{"compound": "amorphous InGaZnO_x (In/Ga/Zn molar ratio 2/1/3)", "system": "O atom (neighbours Zn at 1.92 Å (which has 4 O), Zn at 1.94 Å (4 O), Zn at 1.97 Å (5 O), Zn at 1.98 Å (4 O)), pristine, quenched model 7, 1 eV broadening, energies calibrated against the measured ZnO peak", "method": "r2SCAN with half a core hole", "remark": "such values missed their lab check; a learned potential made the glass", "photon energy at which the O K-edge absorption cross section first reaches 0.25 Mb [eV]": 531.87, "center of gravity of the O K-edge absorption from 528 to 548 eV [eV]": 539.32, "1st peak energy in O K-XANES (of 3 peaks) [eV]": 534.1, "hν at the 2nd of 3 O K-edge absorption maxima [eV]": 537.7, "O K-edge XANES peak position (peak 3 of 3) [eV]": 539.9}